Calculated properties

rhodium diantimonide (RhSb2) (P21/c), (001) facet
functional: r2SCAN+rVV10
work function: 4.67 eV